First-principles data

Calculations on rhombohedral InGa$_{5}$B$_{2}$As$_{8}$ (space group R3m) with DFT (r2SCAN) yield a lowest zone-center optical phonon frequency (negative if imaginary) of 32.83 cm⁻¹.

Calculations on monoclinic Pb$_{2}$Ti$_{3}$O$_{8}$ (space group C2/m) (under biaxial strain of +1.5% in the (010) plane) with LDA+U yield a theoretical VBM–CBM gap of 2.19 eV.

Calculations on monoclinic Cs$_{6}$B$_{2}$S$_{5}$O (space group Pm) with r2SCAN+D3(BJ) yield a formation energy of -1.40 eV/atom.

With DFT (LDA), we obtain for monoclinic Zn$_{4}$STe$_{3}$ (space group C2/m) a N(E) within ~0.2 eV of E$_{F}$ of 0.355 states/eV per atom.

Calculations on Cd4STe3 (space group I-42m) with Stillinger-Weber (force field) yield a modulus of rigidity (Hill average) of 23.46 GPa, a polycrystalline Young's modulus (Hill) of 60.25 GPa, an elastic stiffness c11 of 71.62 GPa, an elastic stiffness c12 of 34.03 GPa, an elastic stiffness c13 of 34.17 GPa and an elastic stiffness c33 of 70.92 GPa.

With DFT (LDA), we obtain for trigonal Sc$_{3}$LuO$_{6}$ (space group P3m1) a direction-averaged hole mass m$_{h}$ (harmonic mean) of 0.856 m0.

Calculations on TiMg (space group P4/nmm) with hybrid DFT (HSE06) yield a V/N of 19.4 Å3/atom.

Calculations on YVB4 (space group P6/mmm) with LDA (VWN)+SOC yield a theoretical VBM–CBM gap of 0.00 eV.